compound & case & theory & remark & reaction energy from separated reactants to separated products [eV] \\
\hline
an As dangling bond (backed by three Ga) near the interface of HfO2 on GaAs(110) & 1.2 Å into the GaAs from interface 2, the lower (110) face of GaAs against HfO2, total charge 0, reaction: As• + H2 → As-H + H & LC-ωPBE & one path at one site in one model; the dangling bond's spin starts on another atom; not checked against measurements & 1.37 \\
near-interface N dangling bond back-bonded to three Ga for Si₃N₄ on polar Al₀.₂₅Ga₀.₇₅N faces & 0.9 Å into the Al0.25Ga0.75N from interface 2, the N face, (000-1), of Al0.25Ga0.75N against Si3N4, total charge 0, reaction: N• + H2 → N-H + H & r2SCAN & one path at one site in one model; not checked against measurements & 0.07 \\
near-interface N dangling bond back-bonded to three Ga for Si₃N₄ on polar GaN faces & 1.0 Å into the GaN from interface 2, the N face, (000-1), of GaN against Si3N4, total charge 0, reaction: N• + H2 → N-H + H & r²SCAN+rVV10 & one path at one site in one model; not checked against measurements & 0.50 \\
near-interface Si dangling bond backed by three Si, Si₂N₂O on Si(001) & 1.0 Å into the Si from interface 2, total charge 0, reaction: Si• + H2 → Si-H + H & r2SCAN & one path at one site in one model; an end point may not be fully relaxed; the same calculation in HSE06 missed its lab check & 1.36 \\